| compound | case | functional | remark | result |
|---|---|---|---|---|
| decomposition of surface-bound Si2H6 to surface-bound SiH3SiH2 and H on Mo(321) with 6.3 coadsorbed I atoms per nm² | A = 1.11 nm² | harmonic transition-state theory on optB88-vdW//rev-vdW-DF2 | the same calculation in rev-vdW-DF2 missed its lab check on clean surfaces' barriers; the layer rearranges into a higher form than its reference, and a lower one may exist; an adsorbate has partly split; an adsorbed state may be short-lived; it may split as it lands; the saddle is mainly another motion than the bond's breaking | log10 of the forward rate constant in s⁻¹ (200 °C) 11.5; log10 of the forward rate constant in s⁻¹ (300 °C) 11.8; log10 of the forward rate constant in s⁻¹ (400 °C) 12.1 |
| diamond(111), with one H on each top C atom, after replacing 13.7 H per nm² by Cl | reaction H(surface) + HCl(g) → Cl(surface) + H2(g), cell area 0.88 nm² | HSE06//r²SCAN+rVV10 | r2SCAN+rVV10 missed its lab check on metals; this coverage is unstable against its neighbours, or a lower structure was missed | mean reaction energy (from zero up to this coverage) 2.45 eV; mean reaction energy (from 9.1 per nm² up to this coverage) 4.15 eV |
| ZrO2:Ho (Pca2₁, 6.25% cation-site substitution, 1.56% of O sites vacant for charge balance) | no applied stress, one SQS realization with cell contents Zr30Ho2O63 | HSE | not checked against measurements | lattice constant a 5.280 Å; lattice constant b 5.074 Å; lattice constant c 5.111 Å |
| surface step CpRh(cod)* + O* → CpRh(cyclo[CH2CH2CHCHCH2CHCHCH])* + OH* on the Rh(100) surface | cod: 1,5-cyclooctadiene | optB88-vdW//rev-vdW-DF2 | this method puts whole depositions too far uphill; an adsorbate's ring lies on the surface, and has nearly left its metal | reaction energy (each species adsorbed separately) -1.63 eV |